Relaxed structures from a DFT study of interstitial O near the interface of HfO2/SiO2 on Si(110)

They can include metastable forms and reference structures, such as a clean host or a free molecule. Learned potentials proposed many of the starting structures, and made any amorphous part.

A periodic cell (H4Hf34O131Si122, charge -2), relaxed in r2SCAN:
291
Lattice="10.8885 0 0 0 11.549 0 -0.6497 0.8591 35.8661" pbc="T T T"
Si 2.45 5.86 0.201
Si 8.066 6.027 0.274
Si 6.731 7.982 0.281
Si 2.599 9.878 0.251
Si 6.817 3.98 0.359
Si 1.264 7.924 0.441
Si 7.921 10.035 0.411
Si 6.524 0.399 0.537
Si 8.144 2.053 0.531
Si 2.627 2.156 0.469
Si 1.279 0.238 0.552
Si 1.139 3.957 0.553
Si 3.967 5.968 2.112
Si 5.336 7.92 2.207
Si 3.927 9.823 2.238
Si 5.405 4.082 2.293
Si 9.376 5.994 2.287
Si 9.363 9.853 2.325
Si 5.213 0.229 2.422
Si 10.801 0.178 2.448
Si 9.472 2.108 2.436
Si 3.965 2.203 2.388
Si 10.772 7.924 2.369
Si 10.73 4.066 2.463
Si 2.626 5.995 4.14
Si 6.698 4.083 4.25
Si 8.044 6.008 4.223
Si 6.649 7.904 4.181
Si 2.602 9.811 4.214
Si 1.276 0.199 4.309
Si 6.671 0.201 4.264
Si 8.021 2.13 4.276
Si 2.573 2.174 4.278
Si 1.234 4.102 4.326
Si 1.23 7.903 4.276
Si 8.023 9.82 4.253
Si 3.942 5.989 6.117
Si 5.306 7.904 6.111
Si 3.962 9.829 6.145
Si 5.307 0.214 6.17
Si 10.752 0.206 6.17
Si 3.958 2.149 6.17
Si 9.395 2.141 6.197
Si 5.315 4.074 6.154
Si 10.749 4.081 6.237
Si 9.386 6.002 6.16
Si 10.769 7.908 6.198
Si 9.386 9.825 6.181
Si 1.249 0.206 8.043
Si 6.629 7.904 8.043
Si 6.651 0.219 8.094
Si 2.597 2.144 8.086
Si 8.023 2.143 8.122
Si 6.66 4.064 8.082
Si 2.603 5.976 8.086
Si 8.009 5.999 8.06
Si 1.253 7.917 8.103
Si 2.61 9.837 8.086
Si 7.995 9.824 8.093
Si 1.231 4.063 8.158
Si 9.429 6.013 9.925
Si -0.176 11.74 9.877
Si 3.909 2.15 10.037
Si 9.421 2.136 10.029
Si 5.328 4.04 10.025
Si 3.935 5.944 10.048
Si -0.122 7.935 10
Si 5.263 7.9 9.961
Si 9.363 9.831 10.005
Si 5.289 11.767 10.012
Si -0.147 4.088 10.083
Si 3.927 9.842 10.056
Si 2.364 2.183 11.847
Si 6.871 4.033 11.828
Si 8.101 6.012 11.816
Si 6.713 7.891 11.784
Si 1.127 11.743 11.764
Si 1.258 7.884 11.902
Si 6.684 11.785 11.895
Si 8.129 2.069 11.996
Si 2.555 5.954 11.996
Si 8.046 9.834 11.972
Si 2.535 9.862 11.996
Si 1.033 4.086 12.139
Si 5.372 4.112 13.537
Si 5.151 0.467 13.637
Si 3.823 2.362 13.589
Si 5.39 8.021 13.678
Si -0.123 11.718 13.718
Si 4.075 6.025 13.805
Si 9.291 6.011 13.821
Si -0.054 7.79 13.813
Si 4.113 9.944 13.777
Si 9.505 9.691 13.873
Si 9.23 1.906 14.131
Si 10.445 4 14.162
O 1.256 11.848 14.667
H 5.818 0.783 14.901
H 8.291 6.228 14.903
O 6.394 8.326 14.933
O 3.26 2.807 15.105
O 5.613 3.958 15.203
O 0.87 7.803 15.201
O 3.498 5.494 15.285
O 8.776 9.322 15.309
O 8.223 1.497 15.389
O 3.884 9.713 15.398
O 0.255 4.24 15.655
Si 4.083 4.043 15.85
Si 7.278 9.231 15.94
O 6.844 10.796 16.038
Si 1.25 11.539 16.248
O 0.436 10.147 16.382
Si 7.595 0.584 16.615
Si 0.935 8.62 16.594
Si 3.455 9.931 16.927
O 2.696 11.367 16.93
O 0.476 1.159 16.975
Si -0.171 4.504 17.192
O 2.431 8.693 17.206
O 9.359 5.386 17.307
O 7.158 8.51 17.349
O 4.011 3.923 17.424
O 6.496 1.398 17.5
O 8.771 11.638 17.605
O -0.049 8.007 17.68
O 10.359 3.156 17.998
O 1.011 5.259 17.989
O 4.544 9.962 18.114
Si 0.433 1.928 18.383
O 7.006 5.906 18.573
Si 8.591 5.763 18.667
O 1.889 2.321 18.972
Si 6.467 1.798 19.092
O 8.951 7.332 19.121
Hf 6.808 7.941 19.199
Si 10.448 7.994 19.236
O 7.258 3.17 19.293
Hf 3.616 3.712 19.357
Hf 9.07 11.113 19.485
O -0.153 1.002 19.604
Si 1.203 5.529 19.605
O 4.734 7.918 19.639
O 4.955 2.048 19.709
Si 4.221 9.503 19.671
O 2.787 5.568 19.818
O 7.218 0.612 19.949
O 10.358 9.446 19.936
O 7.69 9.621 19.867
O 8.95 4.982 20.036
O 0.546 6.972 19.992
O 2.72 9.835 20.1
O 0.521 4.342 20.451
O 4.982 4.794 20.465
Hf 6.952 4.549 20.699
O 5.237 10.116 20.758
O 6.672 6.723 20.961
Hf 1.558 1.456 21.06
O 2.949 2.956 21.115
Hf 4.442 6.65 21.423
O 9.009 11.296 21.498
Hf 6.893 10.804 21.657
O 3.128 12.03 21.759
Hf 10.038 4.659 21.906
Hf 4.533 2.103 21.997
O 6.339 3.053 22.005
O 9.507 7.457 22.04
O 3.028 7.966 21.961
O 0.68 11.194 21.958
Hf 2.45 9.996 22.131
Hf 9.966 9.442 22.226
O 8.023 5.037 22.475
O 7.768 9.223 22.579
O 5.585 12.01 22.619
O 9.395 2.893 22.678
O 0.96 2.157 22.792
O 3.346 5.57 22.756
Hf 7.698 7.138 22.787
O 0.909 8.785 22.932
O 0.467 5.545 22.956
O 5.563 7.408 23.054
Hf 10.078 0.888 23.219
Hf 1.729 6.976 23.44
O 3.714 2.862 23.703
Hf 7.503 2.904 23.732
O 3.733 10.012 23.723
O 8.137 0.959 23.764
O 9.752 10.506 23.864
O 5.924 4.66 24.361
Hf 3.961 4.827 24.513
Hf 4.843 8.484 24.626
O 6.24 10.118 24.575
Hf 4.909 11.671 24.592
Hf 1.841 2.266 24.747
O 8.256 6.746 24.685
O 5.997 1.861 24.776
O 3.289 7.123 24.775
O 0.105 1.159 24.983
O 3.064 0.74 25.234
O 2.026 4.254 25.186
O 0.651 6.808 25.317
Hf 8.216 10.488 25.409
O 7.878 3.498 25.608
O 9.618 9.157 25.92
Hf 7.053 5.443 25.976
O 5.781 7.094 25.976
Hf 9.763 7.274 26.101
O 8.819 12.009 26.429
O 4.425 9.263 26.54
O 3.853 5.394 26.571
O 5.226 11.819 26.623
Hf 6.391 2.325 26.744
O 1.528 2.018 26.841
Hf 1.686 5.607 26.758
O 8.565 6.006 27.127
O 7.296 9.809 27.05
Hf -0.161 12.062 27.06
O 4.357 2.56 27.152
Hf 3.164 0.816 27.423
O 6.184 4.266 27.394
O 0.119 4.633 27.43
O 1.654 10.827 27.411
Hf 4.335 7.341 27.457
O 2.304 7.528 27.573
Hf 5.651 10.205 27.901
O -0.378 7.521 28.047
Hf 1.013 9.005 28.308
Hf 4.343 4.186 28.425
O 2.418 4.533 28.397
O 6.804 1.633 28.525
O -0.495 1.739 28.473
O 10.279 10.436 28.462
Hf 0.859 3.189 28.644
O 5.197 8.55 28.877
O 4.692 6.067 28.986
O 4.223 11.444 29
O 2.584 1.866 29.214
Hf 8.991 6.17 29.189
O 7.272 6.898 29.323
O 7.918 11.188 29.652
O 8.468 4.366 29.764
Si 9.426 10.611 29.835
Si 7.241 1.085 29.972
O 1.656 8.895 30.118
O 4.685 3.288 30.31
O 0.458 4.119 30.353
O 9.218 9.146 30.41
Hf 5.626 7.233 30.527
Hf 3.998 1.155 30.552
O 8.355 1.986 30.69
O -0.54 11.505 30.824
O 5.931 0.892 30.891
Si 8.294 3.546 31.122
O 9.356 6.747 31.093
O 4.015 8.222 31.2
Si 2.465 8.346 31.439
Si 8.614 8.116 31.507
O 5.116 5.593 31.639
Si 5.308 4.026 31.671
O 7.017 8.11 31.662
Si 0.171 3.725 31.87
O 6.878 3.726 31.886
O 1.818 6.92 31.909
O 0.543 2.141 32.017
O 3.163 11.787 32.104
O 9.474 3.862 32.2
Si -0.238 12.282 32.191
O 2.209 9.34 32.7
O 4.473 3.169 32.822
O 1.074 4.603 32.908
O 9.158 8.664 32.949
O 9.243 0.953 32.971
Si 2.269 10.891 33.108
O 0.733 11.393 33.124
Si 1.309 6.176 33.227
O -0.096 6.749 33.776
Si 9.66 7.802 34.176
Si 4.402 3.093 34.431
Si 9.006 1.12 34.535
O 2.332 6.419 34.515
O 2.765 10.921 34.689
O 2.866 3.087 34.949
O 8.468 6.945 34.889
O 5.081 1.722 35.013
O 8.185 2.466 34.953
O 5.152 4.435 34.987
H 5.17 8.83 34.966
O 8.261 11.314 35.034
O -0.433 1.298 35.205
O -0.616 8.876 35.223
H -0.483 4.657 35.304

A periodic cell (H4Hf34O131Si122), relaxed in r2SCAN:
291
Lattice="10.8885 0 0 0 11.549 0 -0.6497 0.8591 35.8661" pbc="T T T"
Si 2.401 5.863 0.163
Si 6.718 7.958 0.248
Si 2.569 9.849 0.242
Si 6.76 3.95 0.347
Si 8.025 5.98 0.296
Si 1.17 7.914 0.31
Si 7.901 10.027 0.311
Si 6.496 0.37 0.502
Si 8.107 2.036 0.492
Si 2.583 2.136 0.455
Si 1.108 3.945 0.517
Si 1.249 0.213 0.552
Si 3.926 5.961 2.075
Si 5.312 7.901 2.176
Si 3.892 9.793 2.225
Si 9.329 9.852 2.25
Si 5.351 4.061 2.269
Si 9.337 5.974 2.286
Si 10.721 7.914 2.278
Si 5.184 0.202 2.388
Si 10.779 0.16 2.445
Si 9.444 2.088 2.396
Si 3.929 2.173 2.366
Si 10.697 4.05 2.43
Si 2.59 5.983 4.108
Si 6.641 0.184 4.234
Si 7.991 2.114 4.242
Si 6.662 4.066 4.222
Si 8.008 5.991 4.218
Si 1.188 7.89 4.204
Si 6.62 7.89 4.157
Si 2.571 9.79 4.199
Si 7.996 9.807 4.198
Si 1.248 0.181 4.306
Si 2.544 2.153 4.262
Si 1.207 4.083 4.295
Si 5.282 0.198 6.145
Si 5.287 4.06 6.132
Si 3.914 5.977 6.089
Si 9.361 5.986 6.145
Si 5.281 7.89 6.094
Si 10.741 7.893 6.149
Si 3.937 9.811 6.129
Si 9.358 9.809 6.138
Si 10.722 0.191 6.16
Si 3.934 2.134 6.153
Si 9.367 2.128 6.17
Si 10.724 4.066 6.213
Si 1.225 0.194 8.032
Si 7.989 5.985 8.05
Si 6.609 7.89 8.029
Si 6.631 0.205 8.068
Si 2.574 2.131 8.074
Si 8 2.132 8.101
Si 1.21 4.051 8.137
Si 6.636 4.053 8.062
Si 2.579 5.965 8.065
Si 1.228 7.904 8.064
Si 2.585 9.824 8.069
Si 7.974 9.809 8.062
Si 9.412 6 9.916
Si 10.694 11.731 9.87
Si 3.892 2.14 10.026
Si 9.402 2.126 10.013
Si 5.309 4.03 10.009
Si 3.915 5.934 10.033
Si -0.139 7.922 9.973
Si 5.246 7.888 9.953
Si 3.91 9.83 10.038
Si 9.347 9.819 9.979
Si 5.27 11.757 9.988
Si -0.163 4.075 10.071
Si 6.852 4.025 11.816
Si 8.088 6.001 11.812
Si 6.699 7.88 11.783
Si 1.117 11.737 11.755
Si 2.362 2.174 11.853
Si 1.241 7.874 11.883
Si 8.03 9.826 11.947
Si 6.668 11.776 11.871
Si 8.112 2.063 11.985
Si 2.543 5.945 11.99
Si 2.518 9.85 11.977
Si 1.024 4.076 12.132
Si 5.365 4.101 13.537
Si 5.146 0.445 13.623
Si 3.821 2.346 13.604
Si 5.377 8.01 13.68
Si -0.132 11.716 13.709
Si 4.063 6.011 13.806
Si 9.281 6.005 13.82
Si -0.073 7.791 13.796
Si 9.488 9.693 13.849
Si 4.094 9.928 13.756
Si 9.225 1.905 14.119
Si 10.444 4 14.164
O 1.238 11.856 14.675
H 5.845 0.721 14.88
H 8.287 6.224 14.909
O 6.361 8.334 14.957
O 3.27 2.786 15.134
O 5.62 3.955 15.209
O 0.842 7.819 15.199
O 3.493 5.482 15.297
O 8.758 9.337 15.297
O 8.235 1.484 15.399
O 3.852 9.708 15.385
O 0.257 4.239 15.67
Si 4.092 4.036 15.849
Si 7.272 9.23 15.937
O 6.84 10.791 16.108
Si 1.247 11.548 16.25
O 0.418 10.166 16.41
Si 7.609 0.588 16.623
Si 0.916 8.634 16.584
Si 3.438 9.923 16.91
O 2.692 11.365 16.941
O 0.498 1.174 17.006
Si -0.132 4.515 17.206
O 2.409 8.694 17.212
O 4.034 3.929 17.44
O 9.405 5.407 17.357
O 7.176 8.493 17.355
O 6.525 1.418 17.523
O 8.788 11.658 17.633
O -0.061 8.024 17.69
O 10.405 3.183 18.049
O 1.063 5.264 18.01
O 4.525 9.94 18.11
Si 0.471 1.943 18.403
O 7.041 5.902 18.637
Si 8.632 5.775 18.707
O 1.929 2.33 19.01
Si 6.509 1.819 19.102
O 8.971 7.348 19.173
Hf 6.84 7.955 19.191
Si 10.473 8.014 19.245
O 7.29 3.193 19.324
Hf 3.639 3.725 19.352
Hf 9.123 11.144 19.489
O -0.107 1.019 19.641
Si 1.246 5.558 19.617
O 4.997 2.062 19.745
O 4.758 7.925 19.678
Si 4.221 9.505 19.665
O 2.833 5.596 19.857
O 7.715 9.647 19.865
O 7.273 0.643 19.971
O 0.577 6.996 20.005
O 10.38 9.454 19.979
O 8.988 5.004 20.089
O 2.726 9.816 20.143
O 0.574 4.38 20.491
O 5.011 4.789 20.501
Hf 6.988 4.569 20.721
O 5.238 10.153 20.737
O 6.688 6.73 21.01
Hf 1.601 1.475 21.078
O 2.989 2.964 21.143
Hf 4.463 6.642 21.412
O 9.044 11.296 21.532
Hf 6.92 10.792 21.6
O 3.165 12.034 21.787
Hf 10.091 4.702 21.929
Hf 4.588 2.105 21.969
O 6.383 3.069 22.043
O 3.055 7.968 22.032
O 0.704 11.2 22.018
O 9.535 7.45 22.094
Hf 9.979 9.437 22.238
Hf 2.475 10.007 22.154
O 8.06 5.043 22.54
O 7.76 9.208 22.563
O 5.656 12.017 22.629
O 9.471 2.921 22.694
O 1.013 2.167 22.83
O 3.392 5.583 22.81
Hf 7.714 7.139 22.817
O 0.52 5.568 23.007
O 0.923 8.8 22.986
O 5.582 7.398 23.095
Hf 10.109 0.898 23.235
Hf 1.766 6.998 23.481
O 3.77 2.882 23.722
Hf 7.576 2.96 23.735
O 3.811 10.034 23.74
O 8.203 1.038 23.8
O 9.691 10.48 23.914
O 5.992 4.673 24.425
Hf 4.023 4.819 24.526
Hf 4.865 8.493 24.613
Hf 5.009 11.696 24.578
Hf 1.914 2.273 24.735
O 6.318 10.141 24.683
O 6.065 1.894 24.825
O 8.314 6.822 24.776
O 3.301 7.143 24.856
O 0.216 1.105 24.991
O 2.063 4.255 25.243
O 3.167 0.772 25.266
O 0.613 6.79 25.408
Hf 8.32 10.442 25.484
O 7.983 3.54 25.643
Hf 7.154 5.451 26.011
O 5.798 7.023 25.96
O 9.9 9.323 26.127
Hf 9.762 7.404 26.186
O 8.895 12.058 26.392
O 3.868 5.364 26.633
O 4.447 9.209 26.567
O 5.31 11.762 26.638
Hf 6.516 2.327 26.761
Hf 1.711 5.612 26.791
O 7.3 8.945 26.821
O 1.609 2.026 26.89
Hf -0.1 12.042 27.035
O 4.465 2.503 27.257
O 8.588 6.102 27.328
O 1.757 10.815 27.346
Hf 3.262 0.766 27.407
O 6.248 4.261 27.398
Hf 4.394 7.304 27.424
O 0.131 4.632 27.593
O 2.387 7.483 27.594
O 7.706 10.149 27.596
Hf 5.693 10.149 27.875
O -0.189 7.427 28.05
Hf 1.103 9.037 28.247
Hf 4.41 4.167 28.415
O 6.955 1.558 28.504
O -0.439 1.741 28.466
O 2.461 4.497 28.467
O -0.443 10.495 28.534
Hf 1.036 3.005 28.734
O 5.24 8.506 28.92
Hf 9.763 5.67 28.998
O 4.902 6.058 28.998
O 4.339 11.358 28.99
O 2.638 1.761 29.269
O 8.22 4.658 29.76
Si 9.645 10.662 29.941
O 8.186 11.32 29.885
Si 7.391 1.161 30
O 1.798 8.98 30.033
O 0.19 4.345 30.135
O 4.702 3.279 30.305
O 9.409 9.177 30.437
Hf 4.145 1.102 30.568
Hf 5.361 7.236 30.605
O 8.372 2.242 30.661
O 9.725 6.713 30.688
O 6.065 0.928 30.892
O 7.234 7.647 30.91
O -0.263 11.485 30.925
Si 8.175 3.781 31.109
Si 8.799 7.914 31.211
O 4.019 8.413 31.402
Si 2.42 8.518 31.471
O 0.471 2.354 31.651
Si 0.065 3.932 31.716
Si 5.195 4.046 31.705
O 4.847 5.599 31.672
O 6.789 3.906 31.924
O 1.81 7.073 31.88
O 9.406 4.117 32.139
O 3.368 11.761 32.129
Si -0.121 0.927 32.173
O 1.979 9.553 32.625
O 1.13 4.694 32.657
O 4.41 3.116 32.803
O 8.889 8.283 32.788
O 9.347 1.097 32.924
Si 1.309 6.236 33.157
Si 2.342 11.036 33.153
O 0.968 11.883 33.196
O -0.162 6.663 33.64
Si 9.57 7.672 34.094
Si 4.349 3.066 34.431
Si 8.965 1.142 34.487
O 2.292 6.446 34.453
O 2.818 10.888 34.71
O 8.136 2.485 34.885
O 2.806 3.074 34.911
O 5.113 4.413 34.941
O 8.468 6.837 34.932
H 5.161 8.776 34.927
O 8.167 11.322 34.861
O 5.029 1.694 34.984
O 10.243 8.848 34.988
H -0.486 4.627 35.245
O -0.533 1.243 35.263

A periodic cell (H4Hf34O131Si122), relaxed in r2SCAN:
291
Lattice="10.8885 0 0 0 11.549 0 -0.6497 0.8591 35.8661" pbc="T T T"
Si 2.404 5.844 0.146
Si 8.021 5.988 0.245
Si 6.759 3.947 0.318
Si 1.179 7.904 0.278
Si 6.702 7.959 0.25
Si 2.552 9.862 0.262
Si 7.892 10.019 0.336
Si 6.486 0.366 0.498
Si 8.099 2.03 0.485
Si 2.572 2.128 0.477
Si 1.101 3.938 0.524
Si 1.225 0.216 0.565
Si 3.924 5.952 2.067
Si 5.303 7.895 2.179
Si 3.886 9.79 2.234
Si 5.36 4.06 2.256
Si 9.332 5.973 2.25
Si 10.723 7.909 2.254
Si 9.319 9.841 2.265
Si 5.181 0.198 2.388
Si 10.752 0.162 2.446
Si 9.426 2.093 2.397
Si 3.933 2.174 2.371
Si 10.689 4.05 2.431
Si 2.589 5.979 4.102
Si 6.639 0.18 4.233
Si 7.984 2.114 4.248
Si 6.66 4.067 4.216
Si 8.01 5.991 4.197
Si 1.184 7.885 4.191
Si 6.615 7.884 4.159
Si 2.564 9.788 4.202
Si 7.991 9.799 4.211
Si 1.242 0.181 4.298
Si 2.542 2.153 4.262
Si 1.202 4.082 4.295
Si 5.28 0.196 6.144
Si 5.287 4.06 6.128
Si 3.911 5.975 6.087
Si 9.36 5.985 6.132
Si 5.279 7.887 6.097
Si 10.743 7.889 6.143
Si 3.934 9.809 6.13
Si 9.36 9.806 6.144
Si 10.723 0.19 6.159
Si 3.934 2.133 6.153
Si 9.367 2.126 6.173
Si 10.724 4.064 6.214
Si 1.228 0.192 8.032
Si 7.992 5.984 8.042
Si 6.61 7.888 8.032
Si 6.633 0.203 8.067
Si 2.577 2.13 8.075
Si 8.003 2.13 8.105
Si 1.211 4.05 8.138
Si 6.639 4.052 8.058
Si 2.582 5.963 8.065
Si 1.23 7.902 8.063
Si 2.587 9.822 8.073
Si 7.978 9.807 8.067
Si 9.417 6.001 9.911
Si 10.7 11.729 9.874
Si 3.897 2.138 10.026
Si 9.408 2.125 10.018
Si 5.315 4.029 10.007
Si 3.92 5.933 10.033
Si -0.132 7.922 9.978
Si 5.252 7.888 9.962
Si 3.915 9.829 10.042
Si 9.353 9.817 9.983
Si 5.276 11.754 9.988
Si -0.159 4.075 10.072
Si 6.863 4.023 11.811
Si 8.094 6.002 11.807
Si 6.705 7.882 11.795
Si 1.125 11.733 11.761
Si 2.368 2.172 11.853
Si 1.247 7.876 11.895
Si 6.68 11.775 11.867
Si 8.123 2.06 11.996
Si 2.548 5.947 11.989
Si 2.532 9.85 11.988
Si 8.041 9.824 11.955
Si 1.031 4.076 12.131
Si 5.372 4.106 13.527
Si 5.165 0.454 13.62
Si 3.831 2.348 13.599
Si 5.391 8.013 13.7
Si -0.117 11.709 13.719
Si 4.072 6.017 13.801
Si 9.285 6.002 13.815
Si -0.064 7.785 13.816
Si 4.115 9.939 13.768
Si 9.498 9.688 13.863
Si 9.24 1.897 14.136
Si 10.45 3.999 14.162
O 1.256 11.837 14.684
H 5.878 0.738 14.868
H 8.286 6.216 14.901
O 6.364 8.323 14.99
O 3.282 2.788 15.129
O 5.632 3.96 15.198
O 0.839 7.801 15.227
O 3.5 5.484 15.289
O 8.762 9.334 15.306
O 8.265 1.474 15.427
O 3.883 9.743 15.399
O 0.264 4.253 15.664
Si 4.104 4.04 15.839
Si 7.28 9.232 15.958
O 6.847 10.794 16.111
Si 1.256 11.537 16.262
O 0.435 10.151 16.422
Si 7.628 0.576 16.646
Si 0.943 8.624 16.608
Si 3.464 9.935 16.926
O 0.49 1.163 17
O 2.696 11.366 16.967
Si -0.139 4.524 17.196
O 2.448 8.69 17.207
O 9.397 5.418 17.342
O 4.055 3.939 17.428
O 7.201 8.518 17.39
O 6.55 1.413 17.547
O -0.006 8.027 17.744
O 8.791 11.62 17.664
O 10.398 3.183 18.024
O 1.043 5.271 18.016
O 4.555 9.953 18.124
Si 0.469 1.951 18.388
Si 8.652 5.788 18.708
O 7.057 5.908 18.671
O 1.933 2.341 18.984
Si 6.533 1.815 19.127
O 8.992 7.358 19.18
Hf 6.867 7.967 19.227
O 7.332 3.179 19.349
Hf 3.661 3.752 19.342
Si 10.498 8.012 19.293
Hf 9.142 11.132 19.527
O -0.11 1.037 19.636
Si 1.238 5.533 19.627
O 4.783 7.923 19.679
Si 4.25 9.506 19.677
O 5.018 2.084 19.752
O 2.825 5.588 19.843
O 7.28 0.631 20.003
O 10.401 9.45 20.028
O 7.736 9.634 19.954
O 9.02 5.005 20.076
O 0.568 6.961 20.055
O 2.747 9.822 20.122
O 0.578 4.331 20.483
O 5.028 4.827 20.495
Hf 7.004 4.588 20.709
O 5.256 10.131 20.778
Hf 1.609 1.511 21.049
O 2.996 2.998 21.119
O 6.73 6.773 21.052
Hf 4.506 6.674 21.439
O 9.062 11.302 21.564
Hf 6.929 10.808 21.657
O 3.169 12.068 21.771
Hf 10.088 4.658 21.92
Hf 4.585 2.146 21.963
O 3.112 8.001 22.037
O 0.729 11.254 21.988
O 6.384 3.09 22.056
O 9.521 7.486 22.14
Hf 2.468 10.035 22.123
Hf 9.987 9.47 22.319
O 8.06 5.043 22.478
O 5.621 12.045 22.616
O 9.415 2.907 22.724
O 7.823 9.293 22.73
O 1.002 2.23 22.789
O 3.397 5.6 22.795
Hf 7.749 7.115 22.884
O 0.951 8.802 22.945
O 0.515 5.57 22.961
O 5.622 7.408 23.133
Hf 10.146 0.934 23.211
Hf 1.771 6.993 23.451
O 3.746 2.922 23.71
O 8.17 0.94 23.788
Hf 7.545 2.904 23.76
O 3.718 10.051 23.759
O 9.93 10.607 23.968
O 5.947 4.633 24.469
Hf 3.987 4.861 24.54
Hf 4.89 11.722 24.541
Hf 4.826 8.524 24.599
O 6.189 10.166 24.587
Hf 1.884 2.362 24.717
O 8.377 6.316 24.716
O 6.033 1.863 24.807
O 3.325 7.13 24.844
O 0.143 1.315 24.995
O 3.079 0.82 25.232
Hf 8.179 10.528 25.232
O 2.065 4.317 25.265
O 0.696 6.794 25.325
O 9.109 8.786 25.371
O 7.917 3.441 25.69
Hf 7.074 5.385 26.045
O 5.873 7.082 25.978
Hf 9.731 7.142 26.03
O 8.918 11.955 26.384
O 4.503 9.245 26.573
O 5.202 11.821 26.609
O 3.878 5.421 26.67
Hf 6.44 2.29 26.76
Hf 1.707 5.681 26.848
O 1.61 2.091 26.883
O 7.367 9.95 27.021
Hf -0.136 12.154 26.997
O 4.401 2.601 27.182
O 1.798 10.926 27.301
Hf 3.274 0.862 27.392
O 8.511 6.089 27.372
Hf 4.452 7.351 27.431
O 6.249 4.202 27.491
O 0.108 4.501 27.532
O 2.435 7.618 27.609
O -0.289 8.171 27.753
O 0.07 6.758 27.908
Hf 5.73 10.237 27.888
Hf 1.362 9.26 28.3
O -0.402 10.552 28.426
O 6.835 1.43 28.488
O -0.482 1.798 28.459
Hf 4.383 4.189 28.452
O 2.433 4.59 28.525
Hf 1.048 3.022 28.691
O 5.338 8.522 28.905
Hf 9.624 5.402 28.989
O 4.916 6.071 28.997
O 4.251 11.417 28.998
O 2.665 1.851 29.268
O 8.102 11.171 29.725
O 8.093 4.492 29.848
Si 9.62 10.626 29.809
Si 7.328 1.027 29.968
O 1.885 9.091 30.149
O 0.118 4.213 30.151
O 4.744 3.254 30.314
O 9.493 9.125 30.296
O 9.711 6.644 30.508
Hf 4.11 1.105 30.589
Hf 5.431 7.22 30.588
O 8.336 2.074 30.65
O -0.381 11.495 30.837
O 6.029 0.799 30.895
O 7.295 7.656 30.876
Si 8.871 7.884 31.096
Si 8.135 3.59 31.183
O 4.081 8.341 31.427
Si 2.489 8.482 31.537
O 0.488 2.258 31.746
Si 0.053 3.821 31.741
Si 5.225 3.99 31.733
O 4.996 5.561 31.665
O 1.819 7.038 31.871
O 6.782 3.694 32.047
O 3.286 11.754 32.128
Si -0.182 0.83 32.157
O 9.387 3.974 32.165
O 1.122 4.647 32.622
O 9.037 8.261 32.664
O 4.343 3.109 32.8
O 2.12 9.439 32.776
O 9.296 1.026 32.922
Si 1.308 6.184 33.139
O 0.857 11.659 33.144
Si 2.323 10.988 33.18
O -0.167 6.586 33.635
Si 9.595 7.655 34.031
Si 4.321 3.051 34.432
O 2.287 6.394 34.438
Si 8.972 1.114 34.496
O 2.798 10.977 34.742
O 8.419 6.893 34.839
O 8.142 2.457 34.892
O 2.784 3.055 34.927
O 5.093 4.401 34.928
O -0.616 8.819 34.937
H 5.142 8.796 34.93
O 8.197 11.295 34.91
O 5.022 1.686 34.975
O -0.495 1.257 35.215
H -0.496 4.608 35.255
